r2SCAN meta-GGA predicts that Y3TmSe3S3 in #199 (remark: 4f moments left out) has a magnetic moment of 0.00 μ_B/atom.
r2SCAN+rVV10 gives PbGe3TeSe3 in #221 a magnetic moment of 0.00 μ_B/atom.
r2SCAN+U+rVV10 predicts that CrMgC2O6 in #12 (remark: the magnetic order is undecided) has a magnetic moment of 0.00 μ_B/atom.
r2SCAN+rVV10 predicts that Bi2O(SeO3)Se in C2/m has a magnetic moment of 0.00 μ_B/atom.